Computed values

r²SCAN+D3(BJ)-ATM predicts that C6CaMgN6O6Sr [No. 146] (remark: doubtful) has an electron band mass of 2.08 m_0.
PBEsol predicts that BrF2Rb [No. 194] has an electron band mass of 1.09 m_0.
PBEsol gives AgInSe3SnTe [No. 1] an electron band mass of 0.07 m_0.
PBEsol predicts that NaIF2 [P63/mmc] has an electron band mass of 0.70 m_0.
PBEsol gives barium strontium calcium oxide (BaSr2Ca2O5) [No. 12] an electron band mass of 0.53 m_0.
LDA predicts that I2Mg2Se [No. 164] has an electron band mass of 0.37 m_0.
PBEsol predicts that Li2CdGeSe4 [I-42m] has an electron band mass of 0.37 m_0.
LAK gives cesium thallium lead chloride (CsTlPb2Cl6) [No. 146] an electron band mass of 1.10 m_0.
HSE06 predicts that Al2BGa2P5 [No. 160] has an electron band mass of 0.23 m_0.
LDA gives ordered Ga0.4Al0.6N [No. 160] (remark: doubtful) an electron band mass of 0.25 m_0.
r2SCAN predicts that Na2LaBiTeS3 [Pm] (remark: doubtful) has an electron band mass of 0.33 m_0.
mBEEF gives BeZnTe2 [Cm] an electron band mass of 0.43 m_0.